Calculated properties

Q: What does ωB97M-V/SMD//B3LYP-D4 give for the Si–Si bond-breaking reaction of NH4⁺/F⁻ with Si(OH)3-SiH3, a cluster model for silicon, in water (3 further explicit waters, etchant at 1 mol/L, its parts already together, associative path) (remark: this method missed its lab check; the change with temperature is unreliable)?
A: The Δ‡G at 80 °C (greatest increase from the reactants or any preceding local minimum) is 61.9 kJ/mol and the log10 of the Eyring rate constant per bond (s⁻¹) at 80 °C and 1 M preassociated etchant is 3.7.

Q: What does ωB97M-V/SMD//B3LYP-D4 give for the silicon nitride wet-etch step in which water, aided by H3PO4, cleaves the Si-N bond of the model cluster Si(OH)3-NHSi(OH)3 in aqueous solution (3 further explicit waters, etchant at 1 mol/L, associative path) (remark: this method missed its lab check; the change with temperature is unreliable; ωB97M-V's Si-N barriers are far below those from measured etch rates)?
A: The Δ‡G at 80 °C (greatest increase from the reactants or any preceding local minimum) is 58.3 kJ/mol, the log₁₀(k_TST/s⁻¹) per bond (80 °C, [etchant] = 1 M) is 4.2, the Δ‡G at 160 °C (greatest increase from the reactants or any preceding local minimum) is 77.7 kJ/mol and the log₁₀(k_TST/s⁻¹) per bond (160 °C, [etchant] = 1 M) is 3.6.

Task: estimate the ωB97M-V/SMD//B3LYP-D4 result for OH⁻-induced splitting of Si(OH)3-NHBH2 (SiBN model cluster) at its Si–N bond under aqueous conditions (3 further explicit waters, etchant at 1 mol/L, associative path) (remark: this method missed its lab check; the change with temperature is unreliable; ωB97M-V's Si-N barriers are far below those from measured etch rates).
Answer: Δ‡G at 80 °C (greatest increase from the reactants or any preceding local minimum) 69.5 kJ/mol and log₁₀(k_TST/s⁻¹) per bond (80 °C, [etchant] = 1 M) 2.6

Task: estimate the ωB97M-V/SMD//B3LYP-D4 result for the aqueous wet-etch step in which water, with help from NH3, breaks the Si-O bond of the low-k OSG model Si(OSiH3)2(CH3)-OSiH3 (3 further explicit waters, etchant at 1 mol/L, associative path) (remark: this method missed its lab check; the change with temperature is unreliable).
Answer: Δ‡G at 80 °C (greatest increase from the reactants or any preceding local minimum) 87.5 kJ/mol and log₁₀(k_TST/s⁻¹) per bond (80 °C, [etchant] = 1 M) -0.1